First-principles data

## Y6In2O (Fm-3m), neutral O interstitial, 36-atom cell, from the pure elements
DFT-LDA results
remark: doubtful: it includes the strain energy of another functional's geometry
E_f: -7.07 eV

## BaY2S3 (P-3m1, #164), (10-10) face, thickness t = 3.4 Å
r2SCAN meta-GGA results
average nearest-neighbour interatomic distance: 2.563 angstrom
extent of the slab's atomic coordinates along the surface normal: 2.284 angstrom
minimum atomic pair distance r_min: 2.422 angstrom

## CuInS2, (010) film, about 8 Å thick (on the ordered crystal's own axes)
HSE06 hybrid DFT results
calculated E_gap: 1.84 eV

## RbBiF6 (R-3, #148), neutral oxygen in an interstitial position (O_i), 24-atom simulation cell
AM05 results
calculated electronic gap between occupied and empty levels: 1.859 eV

## BaGeP2 (I-42d, #122), neutral germanium-on-phosphorus antisite defect (GeP), supercell size: 32 atoms, reference: pure elements
HSE06 hybrid DFT results
remark: doubtful: it includes the strain energy of another functional's geometry
E_f: 1.60 eV

## MnPdPt3Zn3 (Pmmm, #47)
DFT (PBEsol) results
E_f: -0.51 eV per atom

## stannite Cu2ZnGeS4 (I-42m, #121), substitutional titanium impurity at the copper site (TiCu), 1/10 substitution
r2SCAN meta-GGA results
unit cell dimension a: 5.317 angstrom
cell length c: 10.73 angstrom
average nearest-neighbor distance at the 4-coordinate dopant site: 2.391 angstrom
atomic volume change ΔΩ/Ω0: 2.361 %

## Cs2TeCl4Br2 (I4/mmm), (100) surface, 15.1 Å film
PBEsol+D3(BJ) results
E_vac − E_CBM: 3.81 eV

## Sc2Ag2C (R-3m, #166)
DFT (PBEsol) results
remark: without LO-TO splitting
highest Γ-point phonon frequency: 514 cm^-1

## FrInO2 (I-42d, #122), (110) face, thickness t = 6.7 Å
r2SCAN+rVV10 results
surface energy per unit area: 0.90 J/m^2

## FeAs4 (C2/m, #12), (001) face, thickness t = 18.6 Å
DFT (PBEsol) results
WF: 4.79 eV

## MgCdHg2Se4 (I-42m, #121)
DFT-LDA results
remark: doubtful: it includes the strain energy of another functional's geometry
E_f: -0.53 eV per atom

## Ti5C4O (Immm, #71)
DFT (PBEsol) results
average volume per atom: 9.8 Å3/atom

## Pt2Pd7 (P-31m, #162), (11-20) face, thickness t = 4.8 Å
HSE06 hybrid DFT results
WF: 5.38 eV

## epsilon-W2C, substitutional indium impurity at the tungsten site (InW), 1/18 substitution
r2SCAN meta-GGA results
unit cell dimension a: 5.244 angstrom
cell length c: 4.785 angstrom
average nearest-neighbor distance at the 3-coordinate dopant site: 2.302 angstrom
atomic volume change ΔΩ/Ω0: 1.529 %

## ZrTiSi (P31m), neutral Si-on-Ti antisite, 27-atom cell, from the pure elements
r2SCAN-L results
remark: doubtful: it includes the strain energy of another functional's geometry
E_f: 1.04 eV

## CuH3NCl (I213, #199), neutral nitrogen-on-chlorine antisite defect (NCl), 48-atom simulation cell
r2SCAN meta-GGA results
mean outward relaxation of the nearest neighbours around the defect: -0.146 angstrom
largest host-atom relaxation distance: 0.223 angstrom

## MgInBi (F-43m, #216), (110) face, thickness t = 7.4 Å
DFT (PBEsol) results
calculated E_gap: 0.00 eV

## CuAl7 (P4/mmm), neutral Al vacancy (site 1 of 4), 32-atom cell, Al-rich
SG4 results
remark: doubtful: it includes the strain energy of another functional's geometry
E_f: 0.90 eV

## Hf4Ta4Te3Se (I4mm, #107)
r2SCAN+SOC results
density of states within about 0.4 eV of the Fermi energy: 0.564 states/eV per atom

## BaAlP2O8 (P-3m1), Te substituting for P, 25% Te
MS-PBEl results
density of states within about 0.4 eV of the Fermi energy: 0.383 states/eV per atom

## Ni2InTe (Pbcm, #57)
r2SCAN meta-GGA results
unit cell dimension a: 8.000 angstrom
lattice constant b: 6.807 angstrom
cell length c: 5.119 angstrom

## Pd2TeSe6 (P-31m, #162), (0001) face, thickness t = 9.7 Å
DFT (PBEsol) results
average nearest-neighbour interatomic distance: 2.560 angstrom
extent of the slab's atomic coordinates along the surface normal: 7.495 angstrom
minimum atomic pair distance r_min: 2.512 angstrom

## SbVO4 (I41md, #109), neutral vanadium-on-antimony antisite defect, supercell size: 24 atoms, reference: pure elements
DFT (PBEsol) results
E_f: -3.12 eV

## Ti2Mo2N3 (I4/mmm, #139), (100) face, thickness t = 10.5 Å
SevenNet-l3i5 (machine-learned potential) results
surface energy per unit area: 1.44 J/m^2

## AgCu4Al2, (100) film, thickness ≈ 8 Å, indices referred to the ordered cell, Rh substituted for the outermost Ag
r2SCAN meta-GGA results
density of states within about 0.2 eV of the Fermi energy: 0.330 states/eV per atom

## Mo4SSe6Te (P3m1)
r2SCAN+D3(BJ) results
unit cell dimension a: 3.311 angstrom
cell length c: 26.15 angstrom

## Ga5Al3Te3Se5 (P3m1, #156), substitutional indium impurity at the gallium site (InGa) (site 4 of 5), 1/15 substitution
HSE06+D3(BJ) results
calculated largest eigenvalue gap in the neighborhood of the Fermi level: 1.074 eV
calculated electronic gap between occupied and empty levels: 1.074 eV

## ScInGaN3 (C2/m, #12), neutral nitrogen-site vacancy (VN) (next to 3 Ga, 1 In and 2 Sc), supercell size: 24 atoms, reference: pure elements
MACE-MPA-0 (machine-learned potential) results
E_f: 2.17 eV

## Ti2TaNb8 (C2/m, #12), (001) face, thickness t = 12.3 Å
r2SCAN+D3(BJ)-ATM results
calculated E_gap: 0.00 eV

## K3CrO8 (I-42m, #121), substitutional barium impurity at the potassium site (BaK) (12-fold site), 1/6 substitution
WC results
net spin magnetic moment per cell: 3 Bohr magnetons
highest spin magnetic moment among all atomic sites: 1.295 Bohr magnetons

## ZrTi3CrC5 (R3m, #160), neutral zirconium-site vacancy (VZr), 40-atom simulation cell
HSE06 hybrid DFT results
density of states within about 0.4 eV of the Fermi energy: 0.265 states/eV per atom